First-principles data

We ran r²SCAN ΔSCF on r²SCAN+rVV10 geometries on a C atom (bonded to 2 H, O and C; one of 4 alike) of intact adsorbed Si(OEt)4 on bare GaAs (110) substrate (at a coverage of 0.74/nm²) (remark: not checked against measurements) and found that its initial-state part of the C 1s shift (relative to C bonded to 2 H, O and C in gaseous Si(OEt)4) is 1.46 eV.

We ran r²SCAN ΔSCF on r²SCAN+rVV10 geometries on a C atom (in C6H13O3V; bonded to 3 H and C; C-C 1.49 Å; one of 2 alike) of the adsorbed product of the step O-VO(OiPr)2* + H → O-VO(OiPr)(OCMe2)* + H2 (earlier: VO(OiPr)3 binds at O-H and loses OiPr as iPrOH) on α-cristobalite SiO2(101) with 4.9 single silanols per nm² (coverage 0.61 per nm²) (remark: not checked against measurements; the product may have lower forms) and found that its initial-state part of the C 1s shift (relative to C bonded to 3 H and C in gaseous VO(OiPr)3) is 1.17 eV.

We ran r²SCAN ΔSCF on the carbon–yttrium complex (CAl–YAl) in corundum (aluminum oxide) (charge -1, atom: C with 3 O at 1.47 to 1.52 Å and 1 Al at 2.07 Å, part of the defect) (remark: such values missed their lab check) and found that its initial-state part of the C 1s shift (relative to C on Al's site at charge +1) is -4.65 eV.